Al2Mg2SSe4 in P-3m1, No. 164
functional: r²SCAN+rVV10
elastic constant (C11): 105 GPa
elastic constant (C12): 36.9 GPa
elastic constant (C13): 14.5 GPa
elastic constant (C33): 54.8 GPa
elastic constant (C44): 13.1 GPa
elastic constant (C14): 2.4 GPa

AsBaBiCdSr in Cmc2_1, No. 36
functional: r²SCAN+rVV10
elastic constant (C44): 13.7 GPa
elastic constant (C55): 27.6 GPa
elastic constant (C66): 32.7 GPa